Simulation summary

optB88-vdW//rev-vdW-DF2 gives the Ru(CO)4 + O → Ru(CO)3 + CO2 reaction with all species adsorbed on Ru(0001) (remark: the same calculation in rev-vdW-DF2 missed its lab check; only an estimate, as no saddle converged) a ΔE‡ from the separately adsorbed reactants of 1.70 eV.
optB88-vdW//rev-vdW-DF2 predicts that the Mo(CO)6 + O → Mo(CO)5 + CO2 reaction with all species adsorbed on Mo(110) (remark: the same calculation in rev-vdW-DF2 missed its lab check; a lower path, on which other bonds change too, may exist) has a ΔE‡ from the separately adsorbed reactants of 1.68 eV.
rev-vdW-DF2 predicts that the surface reaction H2O(ads) + O(ads) → 2 OH(ads) on Rh(111) (remark: this method missed its lab check; a lower minimum lies just before the saddle) has a ΔE‡ from the separately adsorbed reactants of 0.37 eV.
optB88-vdW//rev-vdW-DF2 predicts that the reaction NH3* + I* → NH2* + HI* on Al/Sc-terminated Al3Sc(111) (remark: the same calculation in rev-vdW-DF2 missed its lab check) has a ΔE‡ from the separately adsorbed reactants of 1.61 eV.
rev-vdW-DF2 predicts that the reaction Ni(dmap)* + O* → Ni(CH3N(CH3)CH2C(CH3)O)* + OH* on Ni(111) (dmap: 1-dimethylamino-2-propoxide) (remark: this method missed its lab check) has a ΔE‡ from the separately adsorbed reactants of 1.16 eV.
r2SCAN+rVV10//rev-vdW-DF2 predicts that the elementary step cyclo[C(CHC)CHCHCHCH]* + O* -> cyclo[C(CHC)CCHCHCH]* + OH* on the Ir(111) surface (remark: the same calculation in rev-vdW-DF2 missed its lab check; the barrier may be too low, as DFT didn't follow the whole path) has a ΔE‡ from the separately adsorbed reactants of 1.57 eV.
r2SCAN+rVV10//rev-vdW-DF2 gives CH(ad) + O(ad) → C(ad) + OH(ad) on (111)-oriented Cu (remark: the same calculation in rev-vdW-DF2 missed its lab check) a ΔE‡ from the separately adsorbed reactants of 1.81 eV.
RPBE//rev-vdW-DF2 gives the reaction MoO2Cl2* + SiH3* → MoO2Cl* + SiH3Cl* on Si-terminated hexagonal MoSi2(10-11) (remark: further bonds break past the saddle) a ΔE‡ from the separately adsorbed reactants of 1.20 eV.